KMgAs (space group P4/nmm) was studied in r²SCAN, where its shear elastic modulus equals 20 GPa and its Young modulus equals 49 GPa.
Within r²SCAN, Li2ZrO3 (space group C2/m) is found to have a shear elastic modulus of 45 GPa and a Young modulus of 117 GPa.
Within r²SCAN, Gd6C3Cl5 (space group C2/m) is found to have a shear elastic modulus of 33 GPa and a Young modulus of 82 GPa.
Cu2Ge3O8 (space group C2/m) was studied in r2SCAN+U, where its shear elastic modulus equals 79 GPa and its Young modulus equals 205 GPa.
Si2BP (space group I-42d) was studied in r²SCAN, where its shear elastic modulus equals 106 GPa and its Young modulus equals 247 GPa.
AgAlSnS4 (space group I-4) was studied in r2SCAN+rVV10, where its shear elastic modulus equals 17 GPa and its Young modulus equals 43 GPa.
Within r²SCAN, Ca2Rh3Si5 (space group C2/c) is found to have a shear elastic modulus of 67 GPa and a Young modulus of 172 GPa.
Within r2SCAN+rVV10, CdP4 (space group P21/c) is found to have a shear elastic modulus of 33 GPa and a Young modulus of 86 GPa.
KNaLaTaO5 (space group P4/nmm) was studied in r²SCAN, where its shear elastic modulus equals 39 GPa and its Young modulus equals 100 GPa.
Within r2SCAN+U, Bi17W3O33 (space group P1) is found to have a shear elastic modulus of 26 GPa and a Young modulus of 65 GPa.
CuMn2O4 (space group P4_332) was studied in r2SCAN+U, where its shear elastic modulus equals 61 GPa and its Young modulus equals 162 GPa.
Within r2SCAN+U, Li2Cu5Si4O14 (space group P-1) is found to have a shear elastic modulus of 53 GPa and a Young modulus of 131 GPa.
SrRuO4 (space group I4_1/a) was studied in r²SCAN, where its shear elastic modulus equals 27 GPa and its Young modulus equals 73 GPa.
Hf5Si3 (space group P6_3/mcm) was studied in PBEsol, where its shear elastic modulus equals 93 GPa and its Young modulus equals 232 GPa.
BaTi2Nb2O6 (space group I4/mmm) was studied in r²SCAN, where its shear elastic modulus equals 106 GPa and its Young modulus equals 266 GPa.
C14 TiFe2 was studied in r²SCAN, where its shear elastic modulus equals 87 GPa and its Young modulus equals 218 GPa.